At the HSE06 on r²SCAN geometries level, an O atom (bonded to 1 In, 1 Ga and 1 Zn; 3.34 Å from the defect) at interstitial H (charge -1; as H on metal; nearest metals Zn at 1.8 Å, In at 2.0 Å, In at 2.4 Å, Ga at 2.7 Å and Ga at 2.7 Å) in InGaZnO4 quenched into the amorphous state at 3 K ps⁻¹ (remark: such values missed their lab check; a learned potential made the glass; usually not the lowest form at this charge) shows a ¹⁷O quadrupolar coupling constant C_Q of 4.91 MHz.